DFT results

## CaBe₂P₂ [#164]
HSE06 + spin-orbit coupling results
intrinsic conductivity per unit relaxation time (σ/τ) at T = 900 K: 0.0034 ×10¹⁸ per Ω m s